Computed values

formula & method & result \\
\hline
1L-molybdenum disulfide/1L-CdPSe₃ & HSE06 with r2SCAN's spin-orbit shift & calculated bandgap of CdPSe₃ 2.37 eV; calculated bandgap of MoS₂ 2.07 eV \\
interface of Ga₀.₁₈₇₅Al₀.₈₁₂₅Sb with Ga₀.₆₈₇₅Al₀.₃₁₂₅Sb on a (001) GaSb substrate & HSE06 with spin–orbit coupling & Ec(Al₀.₃₁₂₅Ga₀.₆₈₇₅Sb) - Ec(Al₀.₈₁₂₅Ga₀.₁₈₇₅Sb) -0.164 eV; Ev(Al₀.₈₁₂₅Ga₀.₁₈₇₅Sb) - Ev(Al₀.₃₁₂₅Ga₀.₆₈₇₅Sb) -0.223 eV; calculated bandgap of Ga0.1875Al0.8125Sb 1.37 eV; calculated bandgap of Ga0.6875Al0.3125Sb 0.984 eV \\